Crystal; Symmetry; System; Method; Remark; Result
CaZn2AlSi; Imm2; -; hybrid DFT (HSE06); -; electronic density of states near the Fermi level (within about 0.2 eV) 0.173 states/eV per atom
HfTiSi; P-62m; -; hybrid DFT (HSE06); -; electronic density of states near the Fermi level (within about 0.2 eV) 0.344 states/eV per atom
ScRuNiSi2; I-4m2; (100) surface, 5.8 Å film; hybrid DFT (HSE06); -; electronic density of states near the Fermi level (within about 0.2 eV) 0.459 states/eV per atom
Pd2AuBi; -; slab model of the (110) surface, around 9 Å in thickness; DFT-PBEsol; doubtful; electronic density of states near the Fermi level (within about 0.2 eV) 0.463 states/eV per atom
PdNiZnIn; F-43m; -; DFT (r2SCAN); -; "electronic density of states near the Fermi level (within about 0.2 eV) 0.449 states/eV per atom; average electron speed at the Fermi level 7.742 10⁵ m/s"
MoPd12 (001); Im-3; 7.3 Å thin film; r2SCAN+SOC; -; electronic density of states near the Fermi level (within about 0.2 eV) 0.978 states/eV per atom
monoclinic NiTi; -; -; DFT (LDA); -; "electronic density of states near the Fermi level (within about 0.2 eV) 0.760 states/eV per atom; average electron speed at the Fermi level 1.977 10⁵ m/s"
Mg3YCu3 (0001); P6_3/m; 4.4 Å thin film; hybrid DFT (HSE06); -; electronic density of states near the Fermi level (within about 0.2 eV) 0.583 states/eV per atom
HfFeNiSi2; I-4m2; -; DFT (r2SCAN); -; "electronic density of states near the Fermi level (within about 0.2 eV) 0.477 states/eV per atom; Voigt–Reuss–Hill shear modulus 114.5 GPa; VRH-averaged elastic modulus E 288.5 GPa; elastic tensor component C11 322.9 GPa; elastic tensor component C12 139.8 GPa; elastic tensor component C13 130.0 GPa"
YScCu; I4mm; -; DFT (r2SCAN); -; "electronic density of states near the Fermi level (within about 0.2 eV) 1.094 states/eV per atom; average electron speed at the Fermi level 2.126 10⁵ m/s"
Ir4Co5 (100); I4/mmm; 7.7 Å thin film; optPBE-vdW; -; "electronic density of states near the Fermi level (within about 0.2 eV) 1.421 states/eV per atom; spin polarization P close to the Fermi level -11.08 %; maximum spin magnetic moment on a single atom 1.861 μ_B"
Co2Cu5 (001); C2/m; 7.6 Å thin film; DFT-PBEsol; -; "electronic density of states near the Fermi level (within about 0.2 eV) 1.139 states/eV per atom; spin polarization P close to the Fermi level -68.93 %; maximum spin magnetic moment on a single atom 1.767 μ_B"
BaPdInSn2; -; slab model of the (100) surface, thickness ≈ 10 Å, indices referred to the ordered cell, Cd substituted for the outermost In; optPBE-vdW; doubtful; electronic density of states near the Fermi level (within about 0.2 eV) 0.457 states/eV per atom
Sc3CuZn3Si2; P-62m; (10-10) surface, 22.1 Å film; hybrid DFT (HSE06); -; electronic density of states near the Fermi level (within about 0.2 eV) 0.277 states/eV per atom
Mn3Co4Ga (100); I4/mmm; 9.9 Å thin film; DFT-PBEsol; -; "electronic density of states near the Fermi level (within about 0.2 eV) 0.952 states/eV per atom; spin polarization P close to the Fermi level 37.61 %; maximum spin magnetic moment on a single atom 3.207 μ_B"
Ti3MoC4 (11-20); R-3m; 4.6 Å thin film; r2SCAN+rVV10; -; electronic density of states near the Fermi level (within about 0.2 eV) 0.459 states/eV per atom